Within DFT-r2SCAN, fluorine impurity at the Σ5 (210)[001] symmetric tilt boundary in fcc copper (substitutional solute on the Cu site, 7.0 atoms nm⁻²) (remark: the solute changed the boundary's structure) is found to have a min. F-Cu interatomic distance, d_min of 2.11 Å, a Bader charge of the F solute of -0.77 e and an increase in normal expansion over the pure, solute-free grain boundary of -0.14 Å.
Within PBEsol on HSE06 geometries, interstitial Ni in wurtzite GaN (P63mc) (charge +2, spin 1, about C3v symmetry, nucleus: Ni with 6 N at 2.08 to 2.33 Å and 6 Ga at 2.29 to 2.63 Å, part of the defect and with the most spin) (remark: not checked against measurements) is found to have a NQCC of ⁶¹Ni of -3.63 MHz.